Calculated properties

BEEF-vdW run on Hf6Nb6Sn3Si (space group R-3) (remark: doubtful: it includes the strain energy of another functional's geometry) finished: E_mix (ref. Hf3Nb3Si2 and Hf3Nb3Sn2, both R-3) = -5.724 meV per atom
r2SCAN meta-GGA run on LaCuPdSb2 (space group P4/nmm), neutral vacancy on the Sb sublattice (V_Sb) (4-fold site), supercell size: 40 atoms finished: density of states within about 0.4 eV of the Fermi energy = 0.394 states/eV per atom